Ag2WSe4 (I-42m, #121) was studied in r2SCAN+rVV10, where its exfoliation energy equals 19.5 meV/Å², its exfoliation energy equals 100 meV/atom and its layer ionisation energy equals 5.31 eV.

BaSr2Pt (Cmcm) was studied in r2SCAN+rVV10, where its exfoliation energy equals 47.9 meV/Å², its exfoliation energy equals 262 meV/atom, its layer states at Fermi level equals 1.02 per eV per atom, its layer work function equals 2.63 eV and its layer thickness between outermost nuclei equals 4.83 Å.

Within r2SCAN+rVV10, CdSb2F12 (P-1, #2) is found to have an exfoliation energy of 17.3 meV/Å², an exfoliation energy of 29 meV/atom and a layer ionisation energy of 11.25 eV.

IrV3Te8 (C2/m) was studied in r2SCAN+rVV10, where its exfoliation energy equals 21.5 meV/Å², its exfoliation energy equals 82 meV/atom, its exfoliation energy from a better stacking equals 21.7 meV/Å², its layer work function equals 5.05 eV and its layer thickness between outermost nuclei equals 3.78 Å.

Within r2SCAN+rVV10, AcSbOSe2 (P4/nmm) is found to have an exfoliation energy of 30.8 meV/Å², an exfoliation energy of 53 meV/atom, a layer ionisation energy of 5.16 eV and a layer electron affinity of 4.93 eV.

Ra(PF6)2 (P1, #1) was studied in r2SCAN+rVV10, where its exfoliation energy equals 9.3 meV/Å², its exfoliation energy equals 15 meV/atom, its layer step in vacuum level equals 0.03 eV and its layer thickness between outermost nuclei equals 7.09 Å.

Within r2SCAN+rVV10, Ba2MgGa (R3m, #160) is found to have an exfoliation energy of 26.6 meV/Å², an exfoliation energy of 139 meV/atom, an exfoliation energy from a better stacking of 28.0 meV/Å², a layer states at Fermi level of 0.67 per eV per atom and a layer work function of 2.29 eV.

Within r2SCAN+U+rVV10, Mn3Cl7F (Cm, #8) is found to have an exfoliation energy of 12.5 meV/Å², an exfoliation energy of 48 meV/atom, a layer step in vacuum level of 0.19 eV and a layer net moment of 13 μB per formula unit.

Within r2SCAN+rVV10, MnPtTe4 (C2/m, #12) is found to have an exfoliation energy of 26.1 meV/Å², an exfoliation energy of 121 meV/atom and a layer ionisation energy of 4.65 eV.

Within r2SCAN+U+rVV10, cobalt trifluoride (C2/m, #12) is found to have an exfoliation energy of 13.3 meV/Å², an exfoliation energy of 39 meV/atom, a layer ionisation energy of 10.10 eV and a layer electron affinity of 7.44 eV.

Within r2SCAN+rVV10, ScSnSe3 (Cmc21, #36) is found to have an exfoliation energy of 15.8 meV/Å², an exfoliation energy of 42 meV/atom, an exfoliation energy from a better stacking of 17.1 meV/Å², a layer states at Fermi level of 0.18 per eV per atom and a layer work function of 5.52 eV.

Within r2SCAN+rVV10, InPuOTe2 (P4/nmm, #129) is found to have an exfoliation energy of 24.1 meV/Å², an exfoliation energy of 39 meV/atom, a layer states at Fermi level of 0.70 per eV per atom, a layer work function of 5.21 eV and a layer net moment of 4.59 μB per formula unit.